formula & space group & case & theory & calculated smallest direct gap [eV] \\
\hline
ordered In₀.₄Ga₀.₂Al₀.₄Sb & Imm2, no. 44 & - & HSE06@PBE & 1.004 \\
NbFeSb & F-43m, no. 216 & - & B3LYP & 2.472 \\
ordered Sn₀.₅Ge₀.₅Se₂ & - & sheet & DFT (LDA) & 0.314 \\
ordered W₀.₅Mo₀.₅SeTe & P3m1, no. 156 & under biaxial strain of +1.5% in the (0001) plane & DFT (LDA) & 0.993 \\
ScInGa₂O₆ & R3, no. 146 & under biaxial strain of +2.4% in the (0001) plane & DFT-PBE & 2.364 \\
ordered Cd₀.₅Hg₀.₅Se & R3m, no. 160 & under biaxial strain of -3% in the (0001) plane & HSEsol & 0.391 \\
Hf₃S₅Se & - & sheet, in-plane εxx = εyy = -0.75% & RPBE & 1.808 \\
ordered Mg₀.₂Cd₀.₄Zn₀.₄O & R3m, no. 160 & - & DFT-PBE & 0.296 \\
Ga₃PAs₂ & P3m1, no. 156 & 17% unlike-species pairs, P3m1 ordering & RPBE & 0.788 \\
CdPbS₂ & Pmmn, no. 59 & using the MgPbS₂ cell parameters & GLLB-SC & 2.029 \\
GeZr₂O₆ & C2, no. 5 & +1.5% uniaxial deformation along [001], cell otherwise fixed & mBJ & 6.061 \\
MgCd2O3 & P3m1 & - & LDA+U & 0.261 \\
GeSi₂N₄ & Cc, no. 9 & under biaxial strain of -2% in the (001) plane & mBJ & 4.589 \\
ordered Li₀.₈Na₀.₂F & I4/mmm, no. 139 & +3.38% [001]/[100] shear strain & HSE06+D3(BJ) & 10.21 \\
TiGeC₂ & P6₃mc, no. 186 & under biaxial strain of -0.8% in the (0001) plane & TASK & 1.928 \\
Sb₂Se₂Te & R-3m, no. 166 & under biaxial strain of -2% in the (0001) plane & DFT-HSE06 & 0.435 \\